First-principles data

| Formula | Symmetry | Case | Theory | d_min(Sn–In), q = 0 [angstrom] | Δr(Sn) from the lattice site, q = 0 [angstrom] |
|---|---|---|---|---|---|
| zinc-blende indium antimonide | F-43m, no. 216 | Sb-site Sn | DD-RSH-CAM | 2.76 | 0.00 |